TaCo6Al (P-6m2) by PBEsol+DMFT → largest persistent d-electron local moment in the paramagnet 0.394 μ_B, maximum equal-time d-shell moment 1.476 μ_B
Heusler FeCo2Ge (Fm-3m), Mo substituting for Ge, 1 in 8 by PBEsol+DMFT → largest persistent d-electron local moment in the paramagnet 2.567 μ_B, maximum equal-time d-shell moment 2.749 μ_B
Li<sub>2</sub>MnBr<sub>4</sub> (Cmmm) by PBEsol+DMFT → largest persistent d-electron local moment in the paramagnet 4.871 μ_B, maximum equal-time d-shell moment 4.883 μ_B
MnCr<sub>2</sub>TeO<sub>8</sub> (Cmmm), (010) surface, 9.6 Å thick by PBEsol+DMFT (remark: not the ground state) → largest persistent d-electron local moment in the paramagnet 2.988 μ_B, maximum equal-time d-shell moment 3.162 μ_B